TlSmMo2O8 (Pbcn) by r²SCAN => m*<sub>h</sub>,a 2.3 m_0, hole effective mass along the c axis 3.8 m_0